crystal	space group	case	functional	remark	F 1s core-level binding energy shift relative to substitutional F on the O site in charge state +1 [eV]	initial-state contribution to the F 1s core-level shift relative to substitutional F on the O site in charge state +1 [eV]	core-hole screening contribution to the F 1s binding-energy shift with respect to substitutional F_O with charge +1 [eV]
quartz (SiO$_{2}$)	P3$_{2}$21, no. 154	F–As defect pair ($\mathrm{F_{O}}$–$\mathrm{As_{Si}}$), charge 0, atom: F with 1 Si at 1.58 Å, part of the defect	r2SCAN ΔSCF	such values missed their lab check, which had only other elements	-4.22	-4.42	0.20